{"compound": "In7As2Bi5", "space_group": "R3m, No. 160", "method": "r2SCAN+D3(BJ)-ATM", "density of states within about 0.4 eV of the Fermi level [states/eV per atom]": 0.093}
{"compound": "LiCa2Mg3Au6", "space_group": "Cmmm", "method": "HSE03", "density of states within about 0.4 eV of the Fermi level [states/eV per atom]": 0.310}
{"compound": "Ca2Rh3Co2B4", "space_group": "Fmmm", "method": "BEEF-vdW", "density of states within about 0.4 eV of the Fermi level [states/eV per atom]": 0.371}
{"compound": "Ru4Zr3Ge", "space_group": "Im-3m", "method": "DFT-PBEsol", "density of states within about 0.4 eV of the Fermi level [states/eV per atom]": 0.231, "shear modulus (Hill average) [GPa]": 90.95, "Young's modulus (Hill average) [GPa]": 238.3, "highest zone-centre vibration of the computed cell [cm⁻¹]": 256.8, "energy of mixing from RuGe and RuZr in the Pm-3m structure [meV/atom]": -54.72, "Poisson's ratio (Hill average)": 0.310}
{"compound": "Zr2CO", "space_group": "P4mm", "system": "on the lattice of Zr2CN", "method": "vdW-DF2", "density of states within about 0.4 eV of the Fermi level [states/eV per atom]": 0.353}
{"compound": "Ta5WN6", "space_group": "P-6, No. 174", "method": "r2SCAN+SOC", "density of states within about 0.4 eV of the Fermi level [states/eV per atom]": 0.259}
{"compound": "AuCu", "space_group": "Pmma, No. 51", "method": "DFT-r2SCAN", "density of states within about 0.4 eV of the Fermi level [states/eV per atom]": 0.305, "Drude plasma energy (mean over directions) [eV]": 8.717, "resistivity times mean free path, ρλ (mean over directions) [10⁻¹⁶ Ω m²]": 7.920}
{"compound": "LiSeS7", "space_group": "Cm", "method": "BEEF-vdW", "density of states within about 0.4 eV of the Fermi level [states/eV per atom]": 0.296, "energy of mixing from LiSe8 and LiS8 in the C2/m structure [meV/atom]": 1.319}
{"compound": "MoCo", "space_group": "Pmma, No. 51", "method": "HISS", "density of states within about 0.4 eV of the Fermi level [states/eV per atom]": 0.628}
{"compound": "Cu3Sn", "space_group": "Pm-3m, No. 221", "method": "vdW-DF2", "density of states within about 0.4 eV of the Fermi level [states/eV per atom]": 0.342}
{"compound": "ZrNbWAl9", "space_group": "Fmm2, No. 42", "method": "DFT-PBEsol", "density of states within about 0.4 eV of the Fermi level [states/eV per atom]": 0.212, "shear modulus (Hill average) [GPa]": 104.6, "Young's modulus (Hill average) [GPa]": 248.1, "Poisson's ratio (Hill average)": 0.186, "longitudinal speed of sound in a polycrystal [km/s]": 7.112, "transverse speed of sound in a polycrystal [km/s]": 4.418}
{"compound": "LaCuGa", "space_group": "Imm2, No. 44", "system": "at the lattice parameters of LaPdGa", "method": "DFT-r2SCAN", "density of states within about 0.4 eV of the Fermi level [states/eV per atom]": 0.539, "Drude plasma energy (mean over directions) [eV]": 2.515, "resistivity times mean free path, ρλ (mean over directions) [10⁻¹⁶ Ω m²]": 30.91}
{"compound": "Mo2CoPt5", "space_group": "Amm2, No. 38", "method": "DFT-r2SCAN", "density of states within about 0.4 eV of the Fermi level [states/eV per atom]": 0.845, "spin polarisation near the Fermi level [%]": -1.02, "highest zone-centre vibration of the computed cell [cm⁻¹]": 209.7, "largest spin moment on one atom [μB]": 1.996, "energy of mixing from MoCo3 and MoPt3 in the P63/mmc structure [meV/atom]": -11.36}
{"compound": "IrRuNi2Si2", "space_group": "P4mm", "method": "DFT-PBEsol", "density of states within about 0.4 eV of the Fermi level [states/eV per atom]": 0.986, "spin polarisation near the Fermi level [%]": -2.20, "highest zone-centre vibration of the computed cell [cm⁻¹]": 435.2, "largest spin moment on one atom [μB]": 0.180}
{"compound": "RhIn2", "space_group": "I4/mcm", "method": "optB88-vdW", "density of states within about 0.4 eV of the Fermi level [states/eV per atom]": 0.502}
{"compound": "In6BiPt3", "space_group": "Cm, No. 8", "method": "DFT-HSE06", "density of states within about 0.4 eV of the Fermi level [states/eV per atom]": 0.292}